Calculated properties

the gas-phase reaction Zr(N(CH3)2)4 → ZrH(N(CH3)2)3 + CH3NCH2 by PBE0-D3(BJ) (remark: the same calculation in ωB97M-V missed its lab check on main-group barriers; the saddle lies below the separated products) → transition-state enthalpy relative to reactants at 298 K, one step 176.8 kJ mol⁻¹, activation entropy at 298 K and 1 bar (one step) -25 J/(mol K)
gas-phase reaction Sn(iPr)(NMe2)3 + HF → Sn(iPr)F(NMe2)2 + HNMe2 by CCSD(T)//PBE0-D3(BJ) (remark: not checked against measurements; the reactants first form a complex; the barrier from the reactants' complex may be much higher) → single-step enthalpy of the transition state relative to separated reactants at 298 K -56.5 kJ mol⁻¹